Computed values

* hexagonal MnTe: r²SCAN effective mass of electrons 0.80 m_e
* BaCuO4 (P-1, no. 2): r²SCAN effective mass of electrons 5.30 m_e